Simulation summary

| Crystal | System | Functional | Remark | Result |
|---|---|---|---|---|
| bare TiN(100) | reaction [C5H7N2]* + Mo(CO)6 → [C5H7N2]Mo(CO)5* + CO at a full inhibitor layer of 1,3-dimethylimidazol-2-ylidene (bound by IMe → C5H7N2* + ½ H2; 3.4 per nm²), 1.78 nm² cell | optB88-vdW//r2SCAN+rVV10 | not checked against measurements; from a constrained structure, not a true saddle; its electronic state is in doubt; the adsorbed precursor is ionized, so this holds only at about one per cell | activation barrier relative to the adsorbed state 3.50 eV |
| a-HfO$_2$ slab with 6.7 surface OH per nm² | reaction O-H* + Mo(NtBu)2(NMe2)2 → O-Mo(NtBu)2(NMe2)* + HNMe2 (Mo(NtBu)2(NMe2)2 = bis(tert-butylimido)bis(dimethylamido)molybdenum), 2.39 nm² supercell, gas pressure 10 Pa | transition-state theory on HSE06-D3(BJ)//r2SCAN+rVV10 | r2SCAN+rVV10 missed its lab check on sticking probabilities; one patch of a glass that a learned potential made | common logarithm of the net per-site reaction rate in s⁻¹ at 150 °C, competition from other reactions ignored 4.2; common logarithm of the net per-site reaction rate in s⁻¹ at 250 °C, competition from other reactions ignored 4.1; common logarithm of the net per-site reaction rate in s⁻¹ at 350 °C, competition from other reactions ignored 4.1; common logarithm of the net per-site reaction rate in s⁻¹ at 450 °C, competition from other reactions ignored 3.8 |
| a-SiO$_2$ slab with 4.1 surface OH per nm² | reaction Co(CO)3(NO) → Co(CO)2(NO)* + CO at a full inhibitor layer of (dimethylamino)trimethylsilane (bound by SiMe3(NMe2) + H* → SiC3H9* + C2H7N; 2.8 per nm²), less one molecule per cell,, 1.45 nm² supercell, gas pressure 10 Pa | transition-state theory on r2SCAN+rVV10 | not checked against measurements; from a constrained structure, not a true saddle; one patch of a glass that a learned potential made; the slab has a lower form; with estimated vibrations | k$_B$ T² d ln k/dT for the reaction from the adsorbed state at 250 °C 1.70 eV; log10(ν / s⁻¹) of the reaction out of the adsorbed state at 250 °C 13.6; log10(k/s⁻¹) from the adsorbed state at 250 °C -2.8; log k$_b$ (base 10, backward reaction, s⁻¹) at 250 °C 9.5; log10 of the fraction of impinging molecules that react at 250 °C -14.8 |
| bare Ru(10-10) | full inhibitor layer of (dimethylamino)trimethylsilane (bound by SiMe3(NMe2) → SiC5H14N* + ½ H2), 0.92 nm² cell, 2.2 molecules per nm² | optB88-vdW//r2SCAN+rVV10 | r2SCAN+rVV10 missed its lab check on layers' densities and losses; its electronic state is in doubt | mean ΔE$_r$ per molecule -1.10 eV |
| bare W(110) | reaction HfCp2Me2 → Hf(C5H5)2Me* + Me* (HfCp2Me2 = bis(cyclopentadienyl)dimethylhafnium) at a full inhibitor layer of butanethiol (bound by BuSH → C4H9S* + ½ H2; 6.1 per nm²), 1.48 nm² cell, gas at 10 Pa | transition-state theory on rev-vdW-DF2//r2SCAN+rVV10 | not checked against measurements; a surface atom is drawn up, over an unknown barrier; from a constrained structure, not a true saddle; with estimated vibrations | log10(k/s⁻¹) from the adsorbed state at 250 °C -69.5 |
| clean Cu(111) | reaction [C2H5O]* + HfCl4 → Cl* + [C2H5O]HfCl3 at a full inhibitor layer of ethanol (bound by EtOH → C2H5O* + ½ H2; 4.7 per nm²), 1.48 nm² supercell, gas pressure 10 Pa | transition-state theory on rev-vdW-DF2//r2SCAN+rVV10 | not checked against measurements; a lower path may exist; from a constrained structure, not a true saddle; the top may be a constrained point on the way into the layer; with estimated vibrations | common logarithm of the net per-site reaction rate in s⁻¹ at 150 °C, competition from other reactions ignored -1.8; common logarithm of the net per-site reaction rate in s⁻¹ at 250 °C, competition from other reactions ignored -1.5; common logarithm of the net per-site reaction rate in s⁻¹ at 350 °C, competition from other reactions ignored -1.2 |
| amorphous TiO2 with an OH density of 4.1 nm⁻² and an adsorbed O-Mo(CO)3(cht·H)* left by O-H* + Mo(cht)(CO)3 | H2 adsorbed, 1.46 nm² supercell, gas pressure 10 Pa | transition-state theory on optB88-vdW//r2SCAN+rVV10 | not checked against measurements; one patch of a glass that a learned potential made | log10 θ$_{mol}$,eq (fractional, non-reactive) at 250 °C -8.8 |
| clean Mo(110) | reaction Ru(EtCp)(dmpd) → C14H19Ru* + H* (by C-H scission; Ru(EtCp)(dmpd) = (2,4-dimethylpentadienyl)(ethylcyclopentadienyl)ruthenium), 1.12 nm² supercell, gas pressure 10 Pa | transition-state theory on r2SCAN+rVV10 | this method missed its lab check on sticking probabilities; a lower path may exist; crowded by its periodic images; the adsorbed molecule has a nearly broken bond | k$_B$ T² d ln k/dT for the reaction from the adsorbed state at 250 °C 0.63 eV; log10(ν / s⁻¹) of the reaction out of the adsorbed state at 250 °C 12.8; log10(k/s⁻¹) from the adsorbed state at 250 °C 6.8 |